{"formula": "h-BN", "sg": "No. 194", "case": "substitutional C on the B site complexed with substitutional Al on the B site, at the measured lattice, charge 0, spin 1/2, about C1 symmetry, nucleus: B with 3 N at 1.42 to 1.48 Å, 2.49 Å from the atom with the most spin", "xc": "HSE", "remark": "in a test radical the isotropic part was over 25% off the all-electron value", "boron-11 hyperfine tensor eigenvalue closest to zero [MHz]": 1.47, "intermediate-magnitude principal value of the ¹¹B hyperfine tensor [MHz]": 3.56, "¹¹B principal hyperfine component Azz (largest in magnitude) [MHz]": 13.0, "core-polarization contribution to the ¹¹B isotropic hyperfine coupling constant [MHz]": -5.49}